DFT results

When a Si atom (bonded to 1 H at 1.47 Å, 2 O at 1.62 to 1.63 Å and 1 Si at 2.39 Å; bonded to the added H; 0.1 Å into the amorphous SiO2 from the Si/SiO2 interface at the channel's upper face) at interstitial H (charge +1; 1.3 Å into the amorphous SiO2 from the Si/SiO2 interface at the channel's upper face) in a stack of film of HfO2 on SiO2-covered Si(001) is calculated with HSE06 ΔSCF (remark: atoms' shifts narrowly missed their lab check; one small model of the interface; the frozen core made Si's shifts 12% too large in test molecules), the Si 2p core-level shift relative to the same atom in the defect-free structure is 0.56 eV.